Simulation summary

Compound; Case; Functional; Remark; Result
zircon-type hafnium silicate; F_{O}–Si_{Hf}, ground-state configuration in each charge state; r²SCAN; not checked against measurements; relaxation volume (charge 0) 2.1 Å³
the aqueous cleavage of the Si-N bond of Si(NH2)3-N(SiH3)2 (a cluster model of silicon nitride) by NH2O⁻; 3 further explicit waters, etchant at 1 mol/L, associative path; ωB97M-V/SMD//B3LYP-D4; "this method missed its lab check; no saddle was found, so a constrained structure stands in for it"; electronic energy of the first transition state relative to the separated reactants (Si-O forms) -27.3 kJ/mol
H at an interstitial site in amorphous In-Sn oxide (In:Sn = 9:1 at. ratio); +1 charge state, OH with O bonded to In×3 (2.17/2.23/2.28 Å), d(H···O) = 1.95 Å to the next O; r²SCAN; "a learned potential made the glass; this method's wavenumbers just missed their lab check"; "harmonic O-H stretch wavenumber 3392 cm-1; O-H bond length 0.985 Å; Bader charge of H 0.60 e"
reaction HCOOH* → HCO* + OH* on Ru(10-15) precovered with 1.2 dmpd per nm²; 1.69 nm² cell, dmpd: 2,4-dimethylpentadienyl; harmonic transition-state theory on optB88-vdW//rev-vdW-DF2; the same calculation in rev-vdW-DF2 missed its lab check on clean surfaces' barriers; "log10 of the forward rate constant in s⁻¹ (200 °C) 9.6; log10 of the forward rate constant in s⁻¹ (300 °C) 10.3; log10 of the forward rate constant in s⁻¹ (400 °C) 10.7; log10 of the backward rate constant in s⁻¹ (300 °C, per site at unit coverages) 1.2"